1. SnHgAg2SeS3 [Cm, no. 8]: r2SCAN meta-GGA density 5.78 g/cm³, energy above competing phases 6 meV/atom, cohesive energy 2.91 eV/atom
2. InLu3S6 [Cmc2_1, no. 36]: Boltzmann equation in r2SCAN+rVV10 share of the lattice thermal conductivity that is tunnelling between modes at 300 K by the Boltzmann equation in r2SCAN 7.54 %, ratio of the lattice thermal conductivity in r2SCAN with dispersion forces at 300 K in the best direction to that in the worst 1.54, lattice thermal conductivity in r2SCAN with dispersion forces at 300 K in the worst direction 2.20 W/(m K), mean width of the phonons, as a share of their frequency, in r2SCAN with dispersion forces at 300 K 1.8 %, mean lattice thermal conductivity at 300 K by the Boltzmann equation in r2SCAN 2.78 W/(m K)
3. HgK2SiTe4 [I-42m, no. 121]: HSE06 hybrid DFT calculated band gap 1.48 eV
4. Cd(OH)Br [P63mc]: HSE06+D3 volume 15.8 Å³/atom
5. GaZnLa [P6_3/mmc, no. 194]: r2SCAN meta-GGA formation energy -0.60 eV/atom
6. SnBeAg2Se4 [I-42m, no. 121], temperature: 100, grain: 2: Boltzmann equation in r2SCAN+rVV10 mean lattice thermal conductivity at 100 K by the Boltzmann equation in r2SCAN 3.12 W/(m K), lattice thermal conductivity in its worst direction at 100 K by the Boltzmann equation in r2SCAN 2.31 W/(m K), ratio of the best direction's lattice thermal conductivity to the worst's at 100 K by the Boltzmann equation in r2SCAN 1.52, mean width of the phonons, as a share of their frequency, at 100 K by the Boltzmann equation in r2SCAN 1.70 %, share of the lattice thermal conductivity that is tunnelling between modes at 100 K by the Boltzmann equation in r2SCAN 2.00 %, mean lattice thermal conductivity in grains of 2 nm at 100 K by the Boltzmann equation in r2SCAN 0.350 W/(m K)
7. sodalite-type Al6Ca4O12Te: r2SCAN meta-GGA highest vibration at Γ, without the longitudinal shift 914 cm⁻¹, strongest Raman line between 120 and 400 cm⁻¹ 144 cm⁻¹, scattering efficiency of the strongest Raman line between 120 and 400 cm⁻¹ 61.4 10⁻⁹ per cm and steradian, share of the strongest Raman line between 120 and 400 cm⁻¹ in the spectrum's area 37 %, scattering efficiency of all the Raman lines between 120 and 400 cm⁻¹, longitudinal ones aside 114.0 10⁻⁹ per cm and steradian
8. A15 chromium: r2SCAN meta-GGA formation energy 0.35 eV/atom
9. Al3Sc4Li [Im-3m, no. 229], spin-orbit: if heavy: r2SCAN with the coupling to phonons Sommerfeld coefficient γ in r2SCAN, with any correction for spin-orbit coupling 14.99 mJ/(mol K²)
10. RuZr3 [Cmcm, no. 63], (010)-oriented surface: r2SCAN meta-GGA work function 3.95 eV
11. Mg2Rb2Te3 [C2/c, no. 15]: r2SCAN+rVV10 lattice thermal conductivity in its best direction at 300 K by the Boltzmann equation in r2SCAN 0.64 W/(m K)
12. Sn5Rh3Y2 [Cmc2_1, no. 36]: r2SCAN meta-GGA bulk modulus 110 GPa